Calculated properties

r²SCAN+rVV10 gives ZrCp(NMe2)3 adsorbed on hydroxylated monoclinic HfO2(-111), with 2.3 terminal OH and 2.3 bridging OH per nm² (coverage 0.76 per nm², intact) a shortest interfacial N-Hf bond, adsorbate N to substrate Hf of 2.41 Å, a shortest donor-H-to-acceptor distance in O-H···N hydrogen bonds from the surface of 2.28 Å, a largest Zr-N bond length change upon adsorption of 0.211 Å, a largest C-N bond length change upon adsorption of 0.041 Å and a largest Zr-C bond length change upon adsorption of -0.034 Å.